## a-HfO2 (6.7 OH/nm²), reaction O-H* + Mo(NtBu)2(NMe2)2 → O-Mo(NtBu)(NHtBu)(NMe2)2* (Mo(NtBu)2(NMe2)2 = bis(tert-butylimido)bis(dimethylamido)molybdenum), 2.39 nm² supercell
r2SCAN+rVV10 results
remark: one patch of a glass that a learned potential made
dTS(H–N) of the bond formed in the reaction: 1.28 Å
dTS(Mo–O) of the bond formed in the reaction: 2.10 Å
O–H separation at the saddle point for the bond that breaks: 1.25 Å
lower bound on the imaginary frequency of the transition state: 1054 cm-1